Relaxed structures from a DFT study of these cases:
- an N vacancy with added F near the interface of SiO2 on the polar faces of Al0.25Ga0.75N
- an N vacancy near the interface of SiO2 on the polar faces of Al0.25Ga0.75N

They can include metastable forms and reference structures, such as a clean host or a free molecule. Learned potentials proposed many of the starting structures, and made any amorphous part.

A periodic cell (Al20FGa59H6N74O73Si33), relaxed in r2SCAN:
266
Lattice="11.4786 0 0 -0.4415 11.4701 0 0.8757 -0.6175 24.9292" pbc="T T T"
N 2.333 8.814 0.437
N 8.517 7.145 0.496
N 4.651 11.048 0.572
N 9.438 4.135 0.668
N 6.273 4.873 0.724
N 3.325 5.693 0.698
N 0.189 6.424 0.688
N 5.444 7.915 0.675
N 1.913 0.409 0.85
N 7.263 1.885 0.849
N 1.064 3.377 0.827
N 10.778 9.538 0.825
N 7.815 10.319 0.849
N 10.409 1.113 0.908
N 4.165 2.675 0.93
Ga 8.063 5.375 1.25
Ga 1.951 7.006 1.248
Ga 10.325 7.689 1.225
Ga 4.123 9.284 1.201
Al 1.079 10.05 1.241
Ga 6.82 0.071 1.338
Ga 3.775 0.83 1.296
Ga 11.187 4.68 1.33
Ga 7.252 8.499 1.287
Al 0.624 1.643 1.441
Ga 9.054 2.372 1.391
Ga 2.816 3.954 1.404
Al 5.05 6.148 1.354
Al 9.525 10.839 1.425
Ga 5.944 3.15 1.469
N 8.083 5.422 3.235
N 2.015 6.986 3.23
N 10.326 7.7 3.204
N 7.215 8.461 3.231
N 4.151 9.205 3.208
N 1.14 9.964 3.161
N 6.819 0.071 3.294
N 3.767 0.838 3.276
N 0.664 1.633 3.304
N 9.026 2.386 3.334
N 2.846 3.981 3.337
N 11.216 4.668 3.277
N 5.05 6.186 3.253
N 9.502 10.78 3.297
N 5.958 3.187 3.38
Ga 1.976 0.303 3.84
Al 5.482 7.954 3.819
Al 2.412 8.736 3.839
Ga 10.371 1.107 3.932
Ga 7.261 1.867 3.94
Ga 4.17 2.652 3.91
Ga 1.078 3.416 3.945
Ga 9.443 4.186 3.925
Al 6.368 4.95 3.907
Al 3.305 5.728 3.893
Ga 0.213 6.458 3.869
Ga 8.569 7.196 3.877
Ga 10.834 9.482 3.856
Ga 7.721 10.25 3.88
Ga 4.618 11.002 3.892
N 5.498 7.975 5.714
N 1.963 0.311 5.78
N 4.177 2.662 5.843
N 6.39 4.936 5.804
N 3.283 5.739 5.8
N 0.248 6.422 5.846
N 8.593 7.217 5.829
N 2.435 8.705 5.752
N 10.843 9.491 5.81
N 7.702 10.282 5.832
N 10.371 1.096 5.872
N 7.256 1.833 5.872
N 1.055 3.42 5.881
N 9.505 4.188 5.876
N 4.653 10.982 5.89
Al 4.181 9.159 6.329
Al 6.874 0.078 6.4
Ga 3.701 0.874 6.373
Al 1.982 6.966 6.423
Ga 0.673 1.598 6.483
Ga 9.033 2.379 6.475
Ga 5.96 3.157 6.495
Ga 2.839 3.945 6.464
Al 11.245 4.674 6.464
Ga 8.141 5.439 6.511
Ga 5.073 6.209 6.474
Ga 10.372 7.716 6.454
Ga 7.248 8.483 6.453
Ga 1.13 10.006 6.462
Ga 9.5 10.756 6.45
N 4.239 9.098 8.201
N 6.848 0.085 8.304
N 3.709 0.894 8.308
N 2.001 6.953 8.333
N 0.734 1.544 8.431
N 9.018 2.353 8.403
N 2.886 3.889 8.408
N 11.251 4.645 8.353
N 10.363 7.743 8.4
N 7.224 8.466 8.41
N 1.173 10.068 8.436
N 9.507 10.747 8.392
Ga 4.607 10.991 8.432
N 5.937 3.177 8.461
N 8.102 5.42 8.465
N 5.133 6.196 8.461
Ga 10.387 1.092 8.971
Al 4.184 2.617 8.951
Ga 9.479 4.142 9.033
Ga 3.339 5.669 9.03
Ga 0.205 6.444 8.969
Al 5.52 7.962 9.049
Ga 2.474 8.736 8.988
Ga 7.704 10.268 9.005
Al 2.062 0.342 9.101
Ga 7.253 1.837 9.095
Ga 1.099 3.364 9.055
Al 6.386 4.917 9.125
Ga 8.595 7.225 9.082
Ga 10.873 9.511 9.065
F 3.927 10.643 10.14
N 4.168 2.589 10.797
N 10.38 1.125 10.88
N 0.257 6.488 10.894
N 7.719 10.321 10.918
N 1.056 3.299 11.006
N 9.495 4.093 10.95
N 3.283 5.695 11.01
N 8.615 7.236 11.019
N 5.476 8.088 11.012
N 2.498 8.69 11.007
N 10.905 9.56 11.046
N 2.086 0.377 11.068
N 7.295 1.844 11.069
N 6.364 4.925 11.089
Al 1.979 6.952 11.284
Al 4.2 9.41 11.441
Ga 9.507 10.812 11.386
Ga 11.268 4.673 11.55
Al 0.627 1.521 11.611
Al 9.086 2.356 11.58
Ga 5.879 3.074 11.586
Ga 2.835 3.846 11.632
Ga 8.214 5.411 11.646
Ga 7.318 8.552 11.645
Ga 10.405 7.739 11.735
Ga 3.894 0.935 11.753
Ga 5.036 6.242 11.776
Ga 1.212 10.043 11.751
Ga 7.021 0.159 12.103
O 4.655 10.981 12.232
O 5.133 2.065 13.104
O 11.714 0.97 13.221
H 2.895 3.777 13.153
O 9.302 2.09 13.276
O 11.379 5.172 13.289
H 10.539 7.867 13.252
O 8.679 5.319 13.38
O 7.495 8.971 13.424
O 1.827 9.858 13.467
O 4.975 6.172 13.61
Si 10.311 1.076 14.031
Si 7.496 10.501 13.958
O 9.096 11.051 13.985
Si 10.062 5.302 14.2
O 3.273 7.886 14.501
Si 5.162 2.434 14.699
Si 2.699 9.395 14.732
O 6.346 3.557 14.783
Si 4.089 6.533 14.916
O 4.004 10.354 14.856
O 3.683 2.895 15.147
O 10.085 4.064 15.231
O 2.928 5.406 15.181
O 10.075 6.618 15.189
O 6.645 10.575 15.343
O 10.656 1.544 15.541
O 5.541 1.163 15.606
O 1.104 3.403 15.691
Si 2.63 3.937 15.805
Si 5.139 11.026 15.781
O 7.708 5.709 15.891
Si 11.031 3.055 16.032
Si 7.077 4.205 16.082
O 1.885 9.439 16.114
O 4.956 6.717 16.324
Si 8.916 6.762 16.292
O 8.583 8.354 16.514
O 8.071 3.117 16.74
O 10.858 9.739 16.711
O 5.861 4.404 17.142
Si 0.853 9.402 17.332
O 4.795 10.601 17.294
O 2.924 3.979 17.37
Si 9.391 9.487 17.364
O 10.563 3.169 17.596
O 8.479 10.815 17.593
Si 5.507 5.899 17.656
O 9.406 6.276 17.762
O 0.888 7.931 18.042
Si 9.001 3.061 18.076
O 1.304 10.543 18.412
O 6.848 6.403 18.478
O 4.326 5.756 18.747
Si 5.274 -0.411 18.845
Si 3.09 4.699 18.781
Si 8.368 0.122 18.933
O 8.796 1.669 18.851
Si 8.346 5.872 18.922
O 9.786 9.03 18.878
O 4.362 0.922 19.045
O 6.791 0.014 19.128
O 8.489 4.257 19.062
O 1.771 5.575 19.107
Si 1.293 7.095 19.379
O 3.375 3.466 19.777
O 4.364 9.784 19.755
Si 1.603 -0.322 19.916
O 2.038 1.232 20.068
Si 3.538 1.889 20.071
O 2.517 7.888 20.068
Si 9.847 9.923 20.239
O 8.807 6.559 20.305
O 8.563 10.889 20.252
O 11.495 6.929 20.368
O 11.114 10.916 20.374
Si 3.229 9.169 20.743
O 2.125 10.341 20.936
Si 10.084 7.176 21.087
O 9.885 8.764 21.349
O 4.379 1.9 21.452
O 5.819 -0.265 22.052
O 3.672 8.689 22.24
Si 5.272 1.152 22.552
O 10.073 6.465 22.57
O 6.162 8.623 23.143
O 5.378 4.177 23.205
O 1.599 7.292 23.225
O 6.468 1.924 23.341
O 11.497 4.275 23.255
O 2.778 4.673 23.325
O 10.232 1.898 23.363
O 8.809 4.088 23.368
O 7.399 6.224 23.397
O 1.573 0.851 23.469
O 4.687 6.598 23.523
Si 2.739 8.36 23.545
Ga 6.04 10.365 23.498
O 8.23 -0.582 23.556
O 8.715 8.301 23.626
O 10.36 10.318 23.612
O 4.152 0.64 23.692
Ga 7.045 3.703 23.702
Ga 1.219 5.555 23.659
Si 8.95 6.713 23.701
O 2.022 9.833 23.706
Si 10.239 3.444 23.777
Si 4.228 5.056 23.826
Si 6.16 7.224 23.826
Ga 11.308 0.566 23.856
Si 2.746 -0.072 24.015
Si 8.886 9.838 24.005
H 1.966 2.751 24.731
H 11.591 9.01 24.734
H 8.109 1.234 24.752
H 5.131 2.093 24.844

A periodic cell (Al20FGa59H6N74O73Si33, charge +2), relaxed in HSE06:
266
Lattice="11.4786 0 0 -0.4415 11.4701 0 0.8757 -0.6175 24.9292" pbc="T T T"
N 2.282 8.841 0.447
N 8.469 7.189 0.496
N 4.593 11.068 0.588
N 9.375 4.167 0.684
N 6.215 4.902 0.741
N 3.272 5.724 0.71
N 0.136 6.452 0.695
N 5.4 7.936 0.683
N 1.008 3.404 0.843
N 10.729 9.565 0.833
N 7.75 10.324 0.847
N 1.855 0.423 0.876
N 10.345 1.147 0.931
N 7.192 1.911 0.87
N 4.104 2.704 0.962
Ga 8.001 5.416 1.23
Ga 1.897 7.036 1.238
Ga 10.268 7.716 1.208
Ga 4.07 9.303 1.19
Al 1.026 10.07 1.247
Ga 6.762 0.09 1.327
Ga 3.718 0.855 1.292
Ga 11.128 4.706 1.314
Ga 7.191 8.515 1.286
Al 0.564 1.668 1.44
Ga 8.981 2.403 1.382
Ga 2.758 3.987 1.406
Al 4.992 6.179 1.358
Al 9.461 10.863 1.4
Ga 5.881 3.182 1.483
N 7.999 5.456 3.23
N 1.942 7.015 3.244
N 10.242 7.725 3.197
N 7.126 8.489 3.241
N 4.076 9.234 3.218
N 1.069 9.988 3.181
N 6.738 0.098 3.299
N 3.695 0.865 3.293
N 0.595 1.66 3.314
N 8.936 2.418 3.336
N 11.139 4.697 3.273
N 4.972 6.223 3.27
N 9.413 10.801 3.285
N 5.873 3.216 3.405
N 2.774 4.009 3.352
Ga 1.909 0.332 3.827
Ga 0.133 6.489 3.834
Al 5.394 7.99 3.828
Al 2.346 8.762 3.839
Ga 10.748 9.505 3.814
Ga 10.285 1.134 3.875
Ga 7.174 1.889 3.932
Ga 4.086 2.675 3.911
Ga 1.001 3.453 3.92
Ga 9.359 4.223 3.886
Al 6.287 4.983 3.895
Al 3.229 5.756 3.887
Ga 8.479 7.227 3.855
Ga 7.63 10.276 3.861
Ga 4.54 11.024 3.881
N 1.886 0.343 5.796
N 10.271 1.124 5.824
N 9.405 4.229 5.845
N 6.285 4.973 5.807
N 3.196 5.755 5.816
N 0.148 6.458 5.824
N 8.478 7.25 5.819
N 5.382 8.022 5.752
N 2.358 8.738 5.781
N 10.733 9.515 5.777
N 7.585 10.309 5.832
N 7.148 1.86 5.886
N 4.072 2.673 5.876
N 0.968 3.459 5.873
N 4.556 11.013 5.909
Al 6.758 0.102 6.4
Ga 3.633 0.876 6.385
Ga 0.561 1.633 6.401
Ga 8.945 2.419 6.399
Al 11.142 4.711 6.407
Al 1.881 6.986 6.376
Ga 10.258 7.741 6.398
Ga 7.141 8.512 6.447
Al 4.093 9.225 6.37
Ga 1.009 10.028 6.395
Ga 9.389 10.789 6.372
Ga 5.851 3.197 6.468
Ga 2.746 3.965 6.452
Ga 8.041 5.471 6.475
Ga 4.981 6.25 6.462
N 6.735 0.119 8.338
N 8.933 2.407 8.328
N 11.138 4.681 8.307
N 1.887 6.969 8.297
N 4.127 9.212 8.324
N 9.376 10.779 8.316
N 3.623 0.889 8.394
N 0.59 1.59 8.358
N 7.985 5.445 8.439
N 10.222 7.757 8.351
N 7.09 8.49 8.428
N 1.011 10.085 8.381
N 5.805 3.225 8.459
N 2.782 3.911 8.462
N 5.024 6.255 8.481
Ga 4.515 11.04 8.597
Ga 10.246 1.105 8.891
Ga 0.071 6.476 8.899
Ga 2.328 8.76 8.876
Ga 7.62 10.278 8.948
Al 1.89 0.375 8.951
Ga 7.178 1.928 8.958
Al 4.092 2.632 8.977
Ga 0.943 3.388 8.953
Ga 9.368 4.184 8.974
Ga 3.241 5.736 8.965
Ga 10.685 9.527 8.964
Al 6.284 4.961 9.119
Ga 8.466 7.235 9.06
Al 5.396 8.01 9.12
N 10.219 1.126 10.794
N 11.58 6.499 10.82
N 2.292 8.7 10.833
N 1.867 0.379 10.852
N 7.24 1.953 10.906
N 4.034 2.624 10.887
N 9.409 4.135 10.894
N 7.65 10.303 10.873
N 0.939 3.307 10.981
N 3.162 5.751 11.042
N 8.479 7.247 11.002
N 10.704 9.554 10.96
N 6.289 4.944 11.088
N 5.309 8.075 11.098
F 4.322 10.806 11.117
Ga 2.698 3.93 11.208
Al 1.792 6.971 11.22
Ga 1.014 10.051 11.273
Al 0.447 1.508 11.465
Al 9.02 2.416 11.498
Ga 11.145 4.714 11.519
Ga 9.406 10.841 11.508
Ga 7.049 0.245 11.594
Ga 5.835 3.12 11.616
Ga 8.151 5.432 11.678
Ga 10.258 7.738 11.706
Ga 7.179 8.542 11.655
Ga 4.987 6.231 11.819
Al 3.876 9.141 11.77
Ga 3.412 1.076 11.856
O 11.625 0.88 13.057
O 5.47 2.186 13.121
O 6.743 -0.305 13.221
O 9.258 2.123 13.185
O 11.472 5.201 13.225
H 10.516 7.885 13.212
O 2.957 9.249 13.249
H 3.349 0.617 13.301
O 8.81 5.316 13.353
O 7.552 8.847 13.415
O 4.999 6.231 13.628
O 8.975 11.058 13.628
Si 10.251 1.076 13.903
Si 7.442 10.325 14.015
Si 10.183 5.273 14.203
Si 5.405 2.39 14.721
Si 3.143 9.205 14.889
O 6.483 3.579 14.969
O 3.852 2.723 15.073
O 3.106 5.181 15.097
Si 4.298 6.308 15.091
O 4.323 10.267 15.078
O 10.308 3.984 15.16
O 10.207 6.556 15.211
O 3.551 7.716 15.261
O 10.684 1.451 15.399
O 6.94 10.462 15.532
O 5.833 1.124 15.615
O 1.291 3.177 15.624
Si 2.808 3.738 15.784
O 1.851 9.535 15.807
Si 5.445 11.019 15.944
Si 11.196 2.918 15.958
O 7.953 5.533 16.03
Si 7.317 4.04 16.268
O 5.291 6.251 16.386
Si 9.097 6.664 16.376
O 8.707 8.243 16.564
O 10.921 9.699 16.709
O 8.366 2.925 16.771
Si 0.98 9.42 17.184
O 3.135 3.873 17.332
Si 9.489 9.39 17.422
O 10.826 2.998 17.537
O 6.23 4.124 17.468
O 5.089 10.67 17.457
O 8.574 10.702 17.713
Si 5.784 5.634 17.83
O 9.655 6.221 17.826
O 1.091 7.979 17.957
Si 9.294 2.909 18.114
O 1.479 10.577 18.224
O 7.097 6.242 18.609
Si 3.217 4.638 18.74
O 4.524 5.6 18.823
O 9.113 1.55 18.941
O 1.927 5.591 18.912
O 9.906 8.893 18.906
Si 5.484 -0.378 19.015
Si 8.624 5.751 18.99
Si 8.552 0.048 19.064
O 8.831 4.14 19.071
O 4.532 0.926 19.174
O 6.983 0.085 19.334
Si 1.471 7.096 19.286
Si 1.729 -0.359 19.754
O 3.375 3.437 19.784
O 4.553 9.776 19.845
O 2.12 1.189 19.977
O 2.72 7.838 19.99
Si 3.591 1.878 20.101
Si 10.023 9.821 20.236
O 11.241 10.865 20.184
O 11.719 6.879 20.344
O 9.067 6.443 20.369
O 8.719 10.748 20.355
Si 3.341 9.137 20.718
O 2.201 10.277 20.789
Si 10.326 7.118 21.122
O 10.175 8.708 21.375
O 4.313 1.948 21.542
O 5.77 -0.209 22.097
O 3.656 8.696 22.26
Si 5.223 1.197 22.615
O 10.185 6.482 22.646
O 5.353 4.227 23.213
O 1.567 7.316 23.243
O 6.152 8.65 23.17
O 11.491 4.249 23.297
O 2.748 4.715 23.339
O 10.16 1.921 23.396
O 6.412 1.965 23.41
O 8.776 4.133 23.387
O 7.405 6.27 23.395
O 1.529 0.885 23.518
O 4.671 6.631 23.543
Si 2.699 8.39 23.543
Ga 6 10.388 23.507
O 8.182 -0.549 23.593
O 8.726 8.339 23.56
Ga 7.011 3.743 23.708
Ga 1.179 5.577 23.656
Si 8.963 6.755 23.678
O 1.993 9.867 23.698
O 10.317 10.358 23.664
O 4.112 0.663 23.755
Si 10.195 3.469 23.791
Si 4.197 5.094 23.828
Si 6.149 7.243 23.828
Ga 11.259 0.606 23.866
Si 2.7 -0.048 24.04
Si 8.839 9.861 24.003
H 1.911 2.767 24.748
H 11.55 9.044 24.743
H 8.025 1.266 24.774
H 5.083 2.125 24.879

A periodic cell (Al20FGa59H6N74O73Si33, charge +1, net moment 1 μB), relaxed in HSE06:
266
Lattice="11.4786 0 0 -0.4415 11.4701 0 0.8757 -0.6175 24.9292" pbc="T T T"
N 2.29 8.834 0.444
N 8.479 7.179 0.493
N 4.606 11.057 0.587
N 9.384 4.156 0.678
N 6.226 4.891 0.737
N 3.282 5.714 0.705
N 0.146 6.443 0.692
N 5.41 7.928 0.68
N 1.017 3.392 0.839
N 10.739 9.557 0.835
N 7.762 10.316 0.845
N 1.862 0.41 0.872
N 10.354 1.136 0.927
N 7.204 1.9 0.867
N 4.115 2.693 0.956
Ga 8.012 5.406 1.235
Ga 1.906 7.027 1.243
Ga 10.279 7.707 1.215
Ga 4.079 9.292 1.199
Ga 6.774 0.081 1.336
Ga 3.727 0.844 1.296
Ga 11.137 4.696 1.316
Ga 7.202 8.507 1.292
Al 1.035 10.059 1.259
Al 0.574 1.656 1.443
Ga 8.992 2.393 1.388
Ga 2.768 3.975 1.406
Al 5.003 6.169 1.359
Al 9.471 10.853 1.41
Ga 5.891 3.17 1.485
N 8.01 5.446 3.228
N 1.952 7.007 3.237
N 10.253 7.716 3.198
N 7.136 8.48 3.242
N 4.086 9.223 3.215
N 1.08 9.978 3.184
N 6.749 0.087 3.298
N 3.706 0.852 3.282
N 0.605 1.646 3.309
N 8.948 2.406 3.335
N 2.785 3.998 3.344
N 11.148 4.688 3.267
N 4.984 6.213 3.264
N 9.423 10.792 3.29
N 5.886 3.205 3.4
Ga 1.923 0.323 3.84
Ga 0.145 6.478 3.843
Al 5.403 7.979 3.837
Al 2.358 8.751 3.85
Ga 10.76 9.496 3.826
Ga 10.299 1.125 3.889
Ga 7.185 1.878 3.941
Ga 4.098 2.661 3.915
Ga 1.01 3.44 3.92
Ga 9.37 4.211 3.895
Al 6.296 4.973 3.9
Al 3.239 5.746 3.887
Ga 8.49 7.217 3.863
Ga 7.639 10.268 3.875
Ga 4.55 11.015 3.892
N 1.902 0.335 5.796
N 10.285 1.115 5.83
N 9.415 4.217 5.846
N 6.294 4.964 5.803
N 3.207 5.748 5.799
N 0.161 6.447 5.824
N 8.491 7.239 5.819
N 5.391 8.011 5.755
N 2.371 8.728 5.785
N 10.746 9.507 5.782
N 7.596 10.3 5.841
N 7.16 1.845 5.886
N 4.084 2.655 5.862
N 0.973 3.447 5.857
N 4.568 11.001 5.894
Al 6.76 0.089 6.419
Ga 3.651 0.862 6.41
Ga 0.579 1.628 6.422
Ga 8.955 2.406 6.413
Ga 2.755 3.955 6.445
Al 11.156 4.695 6.418
Al 1.898 6.97 6.391
Ga 10.272 7.732 6.407
Al 4.107 9.221 6.385
Ga 1.025 10.024 6.41
Ga 9.403 10.781 6.389
Ga 5.858 3.186 6.472
Ga 8.049 5.458 6.483
Ga 4.982 6.235 6.477
Ga 7.149 8.498 6.456
N 6.739 0.105 8.35
N 8.941 2.392 8.338
N 11.152 4.666 8.305
N 1.904 6.95 8.304
N 4.142 9.203 8.327
N 9.392 10.772 8.328
N 3.639 0.878 8.399
N 0.609 1.585 8.365
N 5.819 3.217 8.443
N 2.79 3.901 8.394
N 7.997 5.435 8.439
N 10.234 7.753 8.354
N 7.1 8.476 8.431
N 1.03 10.081 8.388
N 5.027 6.235 8.481
Ga 4.521 11.029 8.684
Ga 10.27 1.103 8.908
Ga 0.083 6.46 8.895
Ga 2.341 8.743 8.876
Al 1.909 0.376 8.982
Ga 7.178 1.922 8.969
Al 4.082 2.652 8.985
Ga 0.995 3.392 8.999
Ga 9.386 4.173 8.98
Ga 3.245 5.673 9.019
Ga 10.709 9.521 8.979
Ga 7.633 10.265 8.952
Al 6.29 4.947 9.122
Ga 8.48 7.223 9.065
Al 5.402 7.986 9.123
N 10.227 1.122 10.81
N 4.052 2.684 10.829
N 11.588 6.496 10.814
N 2.307 8.697 10.833
N 1.875 0.383 10.889
N 7.233 1.939 10.922
N 0.946 3.313 10.947
N 9.406 4.127 10.898
N 7.67 10.282 10.876
N 3.165 5.733 11.023
N 8.496 7.234 11.004
N 10.732 9.547 10.972
F 4.477 10.727 10.97
N 6.298 4.931 11.089
N 5.325 8.046 11.102
Al 1.816 6.952 11.172
Ga 1.046 10.058 11.301
Al 0.468 1.54 11.475
Al 9.016 2.409 11.504
Ga 11.168 4.69 11.494
Ga 9.425 10.833 11.499
Ga 7.04 0.212 11.566
Ga 5.793 3.103 11.589
Ga 2.69 3.914 11.639
Ga 8.145 5.416 11.673
Ga 10.28 7.724 11.7
Ga 7.19 8.518 11.653
Al 3.901 9.142 11.735
Ga 4.959 6.196 11.803
Ga 3.484 1.195 11.928
O 11.631 0.921 13.077
O 5.327 2.156 13.123
O 6.761 -0.287 13.221
O 9.24 2.123 13.197
H 2.739 3.684 13.16
O 11.425 5.202 13.21
H 10.51 7.883 13.211
O 2.98 9.388 13.212
O 8.758 5.302 13.368
O 7.551 8.85 13.415
O 4.981 6.179 13.626
O 8.992 11.056 13.633
Si 10.248 1.086 13.903
Si 7.459 10.332 14.003
Si 10.147 5.269 14.186
Si 5.372 2.366 14.733
Si 3.142 9.236 14.848
O 6.477 3.548 14.922
Si 4.278 6.317 15.077
O 3.489 7.713 15.14
O 4.359 10.234 15.109
O 3.855 2.685 15.196
O 10.282 3.994 15.166
O 3.116 5.18 15.213
O 10.179 6.556 15.197
O 10.658 1.457 15.412
O 6.971 10.462 15.53
O 5.855 1.108 15.61
O 1.269 3.179 15.643
Si 2.789 3.721 15.834
O 1.861 9.558 15.794
Si 5.48 11.008 15.949
Si 11.172 2.927 15.958
O 7.917 5.548 16.014
Si 7.285 4.051 16.226
O 5.274 6.352 16.381
Si 9.075 6.668 16.359
O 8.706 8.252 16.567
O 10.929 9.706 16.708
O 8.324 2.947 16.774
Si 0.992 9.428 17.171
O 3.056 3.817 17.4
O 6.167 4.158 17.398
Si 9.494 9.398 17.419
O 10.793 3.018 17.537
O 5.129 10.677 17.469
O 8.58 10.71 17.719
Si 5.755 5.669 17.795
O 9.627 6.216 17.811
O 1.103 7.982 17.943
Si 9.263 2.928 18.107
O 1.494 10.577 18.221
O 7.07 6.247 18.598
Si 3.202 4.636 18.765
O 4.499 5.613 18.793
O 9.094 1.567 18.935
O 1.918 5.596 18.948
O 9.914 8.904 18.904
Si 5.497 -0.371 19.022
Si 8.597 5.76 18.979
Si 8.558 0.058 19.068
O 8.795 4.149 19.076
O 4.546 0.935 19.176
Si 1.465 7.108 19.284
O 6.993 0.086 19.363
Si 1.745 -0.349 19.747
O 3.406 3.46 19.836
O 4.559 9.779 19.845
O 2.131 1.204 19.958
O 2.708 7.859 19.991
Si 3.604 1.887 20.107
Si 10.035 9.831 20.233
O 11.261 10.865 20.183
O 11.702 6.9 20.329
O 9.047 6.462 20.352
O 8.741 10.77 20.357
Si 3.347 9.148 20.722
O 2.221 10.303 20.792
Si 10.31 7.126 21.111
O 10.165 8.716 21.372
O 4.319 1.926 21.55
O 5.783 -0.227 22.104
O 3.662 8.692 22.258
Si 5.234 1.178 22.62
O 10.177 6.478 22.629
O 5.363 4.217 23.209
O 1.578 7.306 23.236
O 6.161 8.639 23.163
O 11.493 4.252 23.289
O 2.758 4.706 23.333
O 10.181 1.915 23.384
O 6.422 1.954 23.407
O 8.783 4.117 23.378
O 7.413 6.261 23.393
O 1.54 0.875 23.512
O 4.68 6.621 23.538
Si 2.706 8.382 23.545
Ga 6.011 10.374 23.519
O 8.194 -0.559 23.588
O 8.734 8.332 23.561
Ga 7.019 3.732 23.712
Ga 1.19 5.568 23.66
Si 8.969 6.749 23.679
O 1.996 9.857 23.687
O 10.327 10.351 23.654
O 4.122 0.645 23.756
Si 10.204 3.46 23.788
Si 4.207 5.085 23.828
Si 6.157 7.235 23.829
Ga 11.27 0.597 23.87
Si 2.707 -0.061 24.04
Si 8.851 9.854 24.005
H 1.92 2.753 24.744
H 11.561 9.038 24.745
H 8.038 1.253 24.772
H 5.095 2.114 24.873
